{"compound": "tetragonal FePt₄Co₂Ni", "space_group": "No. 115", "method": "EAM (force field)", "average volume per atom [Å³ per atom]": 13}
{"compound": "WS₂", "system": "tungsten-site vanadium in a sheet, 1 in every 12 substituted", "method": "r²SCAN", "WF [eV]": 5.8}